Calculated properties

B3LYP run on hexagonal indium sulfide InS in P6₃/mmc finished: calculated minimum direct band gap = 1.907 eV; vs lab value: InS (β, orthorhombic): smallest direct gap 2.58 eV